- tetragonal Sr6Bi3O2 (I4/mmm), Bi_Sr + Sr_Bi antisite pair, charge: 0: r²SCAN+rVV10 (remark: ends as another defect, in which an exchanged atom lies far from the site that it was given) swap energy ΔE_swap for two nearby atoms 3.38 eV
- antiperovskite Dy3InN, (110) face, top layer half a plane of Dy, then DyInN: r2SCAN meta-GGA WF 2.70 eV
- geversite (platinum diantimonide), (110) face, top layer half a plane of Sb, then PtSb: r2SCAN meta-GGA WF 4.61 eV
- hexagonal SmMgPd (P-62m), (10-10) face, top layer Sm, then Pd: r2SCAN meta-GGA outward displacement of the outermost Sm atoms relative to the slab centre -0.20 angstrom
- tetragonal Ag2ZrF6 (P42/mnm), (110) face, top layer F, then 2 F, from the bulk band edges: HSE06 hybrid DFT ionization potential 8.25 eV
- tetragonal MgGa2SiN4 (I-42m), neutral N vacancy, nitrogen-rich environment: r2SCAN meta-GGA defect formation energy (no ionic relaxation) 5.03 eV, variation of the total magnetic moment 1 Bohr magnetons
- YTixV1−xO3 (x = 0.5) (Pnma), random substitutional alloy: r²SCAN+U average titanium–oxygen nearest-neighbour (NN) separation 2.00 angstrom, average vanadium–oxygen nearest-neighbour (NN) separation 2.08 angstrom
- triclinic NaP15 (P-1), As-for-P substitution, most favourable growth environment for this defect, position 2i, (x, y, z) = (0.11, 0.91, 0.35): r²SCAN+rVV10 with HSE06 band edges ΔH_f (E_F = E_VBM + E_g/2) 0.04 eV